DFT results

We ran transition-state theory on optB88-vdW//r2SCAN+rVV10 on the reaction Ru(PhEt)(Et-chd·H)* + H2 → RuH(PhEt)* + Et-chd·H2 on a-HfO2 substrate with 6.7 OH per nm² after the Ru(PhEt)(Et-chd) precursor has reacted with a surface O-H group to give bound O-Ru(PhEt)(Et-chd·H) (10 Pa gas pressure, 1.19 nm² cell) (remark: not checked against measurements; a lower path may exist; one patch of a glass that a learned potential made; the precursor's own reaction is doubtful; the saddle may be that of another motion) and found that its common logarithm of the net per-site reaction rate in s⁻¹ at 150 °C, competition from other reactions ignored is -7.3, its common logarithm of the net per-site reaction rate in s⁻¹ at 250 °C, competition from other reactions ignored is -5.3, its common logarithm of the net per-site reaction rate in s⁻¹ at 350 °C, competition from other reactions ignored is -4.0 and its common logarithm of the net per-site reaction rate in s⁻¹ at 450 °C, competition from other reactions ignored is -3.0. We ran r2SCAN+rVV10 on the reaction [C6H13F3NSi]* + Hf(NMe2)4 → NMe2* + [C6H13F3NSi]Hf(NMe2)3* (Hf(NMe2)4 = tetrakis(dimethylamido)hafnium) at a full inhibitor layer of (dimethylamino)dimethyl(3,3,3-trifluoropropyl)silane (bound by SiMe2(C2H4CF3)(NMe2) → SiC6H13NF3* + CH3*; 1.3 per nm²) on clean W(110) (slab cell with a surface area of 1.48 nm²) (remark: not checked against measurements; an unconfirmed saddle; the reference layer relaxed to a lower form) and found that its saddle-point energy relative to the isolated reactants is 1.46 eV and its E_a from the adsorbed state is 2.59 eV. When the reaction [C6H5O]* + Hf(NMe2)4 → NMe2* + [C6H5O]Hf(NMe2)3 (Hf(NMe2)4 = tetrakis(dimethylamido)hafnium) at a full inhibitor layer of phenol (bound by phenol → C6H5O* + H*; 1.7 per nm²) on a-Si3N4 with 4.3 NH2/nm² and 4.3 NH/nm² (slab cell with a surface area of 1.16 nm²) is calculated with optB88-vdW//r2SCAN+rVV10 (remark: not checked against measurements; from a constrained structure, not a true saddle; its edge-sharing tetrahedra may be unusually reactive; one patch of a glass that a learned potential made; the slab has a lower form), the saddle-point energy relative to the isolated reactants is 0.65 eV and the E_a from the adsorbed state is 2.06 eV. We ran transition-state theory on optB88-vdW//r2SCAN+rVV10 on the reaction Ru(tmm)(CO)3 → Ru(tmm)(CO)2* + CO (Ru(tmm)(CO)3 = tricarbonyl(trimethylenemethane)ruthenium) at a full inhibitor layer of ethanol (bound by EtOH + OH* → C2H5O* + H2O; 3.4 per nm²) on amorphous MoO3 with 4.1 OH per nm² (a model of molybdenum's native oxide) (1.46 nm² cell, gas at 10 Pa) (remark: not checked against measurements; from a constrained structure, not a true saddle; one patch of a glass that a learned potential made; with estimated vibrations) and found that its log10 of the rate constant from the adsorbed state in s⁻¹ at 250 °C is -2.5. We ran optB88-vdW//r2SCAN+rVV10 on the reaction [C5H7O2]* + Ru(cymene)(chd) → [C5H7O2]Ru(cymene)* + chd (Ru(cymene)(chd) = (1,3-cyclohexadiene)(p-cymene)ruthenium) at a full inhibitor layer of acetylacetone (enol) (bound by Hacac → C5H7O2* + ½ H2; 3.4 per nm²), less one molecule per cell, on clean TiN(100) surface (slab cell with a surface area of 1.78 nm²) (remark: not checked against measurements; a higher saddle may lie on the way; from a constrained structure, not a true saddle; its electronic state is in doubt) and found that its E_a from the adsorbed state is 2.79 eV. When the reaction N-H* + Hf(NMe2)4 → N-Hf(NMe2)3* + HNMe2 (Hf(NMe2)4 = tetrakis(dimethylamido)hafnium) on θ-TaN(0001) with a complete NH layer occupying the sites of the next N layer (slab cell with a surface area of 0.89 nm²) is calculated with rev-vdW-DF2//r2SCAN+rVV10 (remark: not checked against measurements; a structure isn't fully relaxed; its electronic state is in doubt; the gaseous product is hardly bound there), the E(adsorbed products) − E(separated reactants) is -0.57 eV. When the reaction O-H* + Ru(acac)3 → O-Ru(acac)2* + Hacac (Ru(acac)3 = tris(acetylacetonato)ruthenium) at a full inhibitor layer of acetic acid (bound by AcOH + OH* → C2H3O2* + H2O; 0.7 per nm²) on methylated a-SiO2 representing SiOCH, with surface densities of 2.8 nm⁻² for Si-CH3 and 1.4 nm⁻² for OH (10 Pa gas pressure, 1.45 nm² cell) is calculated with transition-state theory on rev-vdW-DF2//r2SCAN+rVV10 (remark: not checked against measurements; one patch of a glass that a learned potential made; the slab may have a lower form; with estimated vibrations), the log10(k_des/s⁻¹) of the gaseous product at 250 °C is 8.4. We ran HSE06-D3(BJ)//r2SCAN+rVV10 on the reaction Ru(EtCp)* + H2 → RuH(EtCp)* + H* (with that H on an atom that held the fragment) on hydroxylated monoclinic ZrO2(-111), with 4.5 bridging OH per nm², carrying the product of O-H* + Ru(EtCp)(dmpd) → O-Ru(EtCp)* + Hdmpd (slab cell with a surface area of 1.33 nm²) (remark: not checked against measurements; a barrierless path may exist; the reference surface relaxed to a lower form; the surface rearranged as it relaxed) and found that its saddle-point energy relative to the isolated reactants is 0.28 eV and its max ΔE‡ from a minimum on the path is 0.55 eV. When (benzene)(1,3-cyclohexadiene)ruthenium adsorbed on a full inhibitor layer of aniline (bound by aniline → C6H6N* + ½ H2; 5.4 per nm²), less one molecule per cell, on bare Cu(111) (1.48 nm² cell, gas at 10 Pa) is calculated with transition-state theory on optB88-vdW//r2SCAN+rVV10 (remark: not checked against measurements; with estimated vibrations), the log10(equilibrium coverage) of the molecularly adsorbed species at 250 °C, as a fraction of sites and with reactions neglected is -6.8. When the reaction O-H* + Si(nPr)(OMe)3 → O-Si(nPr)(OMe)2* + MeOH (Si(nPr)(OMe)3 = trimethoxy(propyl)silane) on a-WO3 surface (4.1 OH nm⁻²) representing the native oxide of tungsten (slab cell with a surface area of 1.46 nm²) is calculated with rev-vdW-DF2//r2SCAN+rVV10 (remark: r2SCAN+rVV10 missed its lab check on barriers; a higher saddle may lie on the way; an approximate top, which may be no true saddle; one patch of a glass that a learned potential made), the E_a from the adsorbed state is 0.76 eV and the saddle-point energy relative to the isolated reactants is -0.38 eV. When MoCl5 adsorbed on a full inhibitor layer of acetylacetone (enol) (bound by Hacac + OH* → C5H7O2* + H2O; 2.5 per nm²), less one molecule per cell, on amorphous RuO2 film on Ru(0001) bearing 3.8 OH/nm² (model of the native oxide on Ru) (10 Pa gas pressure, 1.57 nm² cell) is calculated with transition-state theory on r2SCAN+rVV10 (remark: not checked against measurements; one patch of a glass that a learned potential made; with estimated vibrations), the log10(equilibrium coverage) of the molecularly adsorbed species at 400 °C, as a fraction of sites and with reactions neglected is 0.0. We ran r2SCAN+rVV10 on a full inhibitor layer of aniline (bound by aniline → C6H6N* + H*, opening a bond of the surface) on Si0.5Ge0.5(100), with OH on each dimer's Si and H on its Ge, on alternate sides of the row (1.22 nm² cell, 3.3 molecules per nm²) (remark: this layer may not form) and found that its average length of the N–Si bonds anchoring the molecules to the surface is 1.76 Å, its mean fragment charge (Bader) for the largest adsorbed piece of a molecule is -0.79 e and its μ_cell(inhibited) − μ_cell(uninhibited), positive for the positive end outward is 0.16 e Å. When the reaction C7H18NSi* → CH2* + C6H16NSi* at a full inhibitor layer of (diethylamino)trimethylsilane (bound by SiMe3(NEt2) → SiC7H18N* + ½ H2; 1.9 per nm²) on clean Ru(0001) (slab cell with a surface area of 1.57 nm²) is calculated with r2SCAN+rVV10 (remark: this method missed its lab check on layers' densities and losses), the reaction barrier is 0.26 eV. We ran r2SCAN+rVV10 on the reaction HfCp(OMe)3 → C8H13HfO3* + H* (by C-H scission; HfCp(OMe)3 = (cyclopentadienyl)trimethoxohafnium) on clean C54-TiSi2(001) surface (slab cell with a surface area of 1.57 nm²) (remark: this method missed its lab check on barriers; other bonds change too; the slab has a lower form) and found that its E_a from the adsorbed state is 0.97 eV and its saddle-point energy relative to the isolated reactants is -2.57 eV. We ran r2SCAN+rVV10 on the reaction MoCl5 → MoCl4* + Cl* at a full inhibitor layer of butanethiol (bound by BuSH → C4H9S* + ½ H2; 6.5 per nm²), less one molecule per cell, on bare NiAl(110) (0.92 nm² cell) (remark: not checked against measurements; from a constrained structure, not a true saddle; the inhibitors move aside, over an unknown barrier; the reference layer relaxed to a lower form; the top may be a constrained point on the way into the layer) and found that its saddle-point energy relative to the isolated reactants is 0.12 eV. We ran optB88-vdW//r2SCAN+rVV10 on the reaction Ru(tmm)(CO)3 → C7H5O3Ru* + H* (by C-H scission, and then H2O leaves to the gas; Ru(tmm)(CO)3 = tricarbonyl(trimethylenemethane)ruthenium) at a full inhibitor layer of 3-hexyne (bound by hexyne + H* → C6H11*; 2.8 per nm²), less one molecule per cell, on wz-CoO(0001) with 5.7 bridging OH nm⁻², as a model of the native oxide on cobalt (slab cell with a surface area of 1.40 nm²) (remark: not checked against measurements; this method nearly closes the oxide's gap) and found that its E(adsorbed products) − E(separated reactants) is -0.08 eV and its reaction energy from the separated reactants to the separated products is 0.68 eV. We ran transition-state theory on rev-vdW-DF2//r2SCAN+rVV10 on the reaction Ru(chd)(C6H5)* + H2 → RuH(C6H5)(chd·H)* on Cu2O(100) with 5.6 bridging OH per nm² (a model of copper's native oxide), carrying the product of Ru(C6H6)(chd) → C12H13Ru* + H* (by C-H scission, and then H2O leaves to the gas, taking the surface's OH with it) (1.43 nm² cell, gas at 10 Pa) (remark: not checked against measurements; a barrierless path may exist; a lower path may exist; the precursor's own reaction is doubtful; with estimated vibrations) and found that its log10 of the rate constant from the adsorbed state in s⁻¹ at 250 °C is -3.1. When H2 adsorbed on a-Al2O3 with 7.2 OH nm⁻², bearing O-Ru(C5H5)* from O-H* + RuCp2 → O-Ru(C5H5)* + CpH (slab cell with a surface area of 1.11 nm²) is calculated with r2SCAN+rVV10 (remark: not checked against measurements; a bond of the adsorbed molecule is much longer than in the gas; one patch of a glass that a learned potential made; the slab has a lower form), the adsorption energy for molecular (undissociated) adsorption, negative if favorable is -0.22 eV. We ran r2SCAN+rVV10 on the reaction MoCl5 → MoCl4* + Cl* at a full inhibitor layer of phenylphosphonic acid (bound by PhPO3H2 → PC6H6O3* + ½ H2; 2.0 per nm²), less one molecule per cell, on clean Mo(110) (slab cell with a surface area of 1.54 nm²) (remark: not checked against measurements) and found that its E(adsorbed products) − E(separated reactants) is -7.17 eV. We ran transition-state theory on optB88-vdW//r2SCAN+rVV10 on the reaction [C6H6N]* + Ru(tmm)(CO)3 → [C6H6N]Ru(tmm)(CO)2* + CO (Ru(tmm)(CO)3 = tricarbonyl(trimethylenemethane)ruthenium) at a full inhibitor layer of aniline (bound by aniline → C6H6N* + ½ H2; 3.4 per nm²), less one molecule per cell, on bare W-terminated WC(0001) (10 Pa gas pressure, 0.88 nm² cell) (remark: not checked against measurements; from a constrained structure, not a true saddle; the layer has a lower form; with estimated vibrations) and found that its common logarithm of the net per-site reaction rate in s⁻¹ at 150 °C, competition from other reactions ignored is -16.2, its common logarithm of the net per-site reaction rate in s⁻¹ at 250 °C, competition from other reactions ignored is -10.6 and its common logarithm of the net per-site reaction rate in s⁻¹ at 350 °C, competition from other reactions ignored is -7.7. When the reaction Cl* + MoOCl4 → MoOCl5* (bound by one of its O in the place of that Cl) on Si(100)-(2×1), with one Cl on each dimer atom (1.18 nm² cell, gas at 10 Pa) is calculated with transition-state theory on optB88-vdW//r2SCAN+rVV10 (remark: r2SCAN+rVV10 missed its lab check on sticking probabilities; with estimated vibrations), the log10 of the rate constant from the adsorbed state in s⁻¹ at 250 °C is 2.6. When MoO2Cl2 adsorbed on H-passivated Ge(100)-2×1 with each dimer atom bonded to one H (slab cell with a surface area of 1.28 nm²) is calculated with transition-state theory on r2SCAN+rVV10 (remark: not checked against measurements), the activation energy for molecular desorption from the Arrhenius equation at 250 °C is 0.36 eV, the log10 of the pre-exponential factor for molecular desorption in s⁻¹ at 250 °C is 16.5, the base-10 logarithm of the rate constant for desorption of the intact molecule in s⁻¹ at 150 °C is 12.1 and the base-10 logarithm of the rate constant for desorption of the intact molecule in s⁻¹ at 250 °C is 13.0. When the reaction CoCp2 → C10H9Co* + H* (by C-H scission; CoCp2 = bis(cyclopentadienyl)cobalt) at a full inhibitor layer of butanethiol (bound by BuSH → C4H9S* + ½ H2; 6.1 per nm²), less one molecule per cell, on clean Co(0001) (10 Pa gas pressure, 1.47 nm² cell) is calculated with transition-state theory on r2SCAN+rVV10 (remark: not checked against measurements; a higher saddle may lie on the way; an unconfirmed saddle; with estimated vibrations), the Arrhenius parameter E_a for the rate constant from the adsorbed state at 250 °C is 1.23 eV, the log₁₀ of the Arrhenius prefactor for the surface reaction starting from the adsorbed state, in s⁻¹, at 250 °C is 11.2, the log10 of the rate constant from the adsorbed state in s⁻¹ at 250 °C is -0.6, the log10(k_−1/s⁻¹) for the reverse step at 250 °C is 8.1 and the log10 of the reactive sticking coefficient at 250 °C is -13.1. When MoCl5 adsorbed on bare Ta(110) (1.23 nm² cell) is calculated with r2SCAN+rVV10 (remark: a lower, reacted state exists), the shortest adsorbate–surface Mo–Ta distance (Mo of the adsorbate, Ta of the surface) is 2.63 Å. When the reaction Hf(NMe2)4 → Hf(NMe2)3* + NMe2* (Hf(NMe2)4 = tetrakis(dimethylamido)hafnium) at a full inhibitor layer of (dimethylamino)trimethylsilane (bound by SiMe3(NMe2) + H* → SiC3H9* + C2H7N; 2.8 per nm²), less one molecule per cell, on hydroxylated (0001) surface of wurtzite ZnO with 5.6 bridging OH groups per nm² (slab cell with a surface area of 1.44 nm²) is calculated with rev-vdW-DF2//r2SCAN+rVV10 (remark: not checked against measurements; a surface atom is drawn up, over an unknown barrier; other bonds change too; the polar slab has an unscreened field), the E(adsorbed products) − E(separated reactants) is -1.51 eV.